Calculated properties

1. CN3Nb2W2 (P3m1): HSE03 density of states within about 0.4 eV of the Fermi energy 0.232 states/eV per atom
2. Nb2PdZr2 (I4/mmm): LDA density of states within about 0.4 eV of the Fermi energy 0.923 states/eV per atom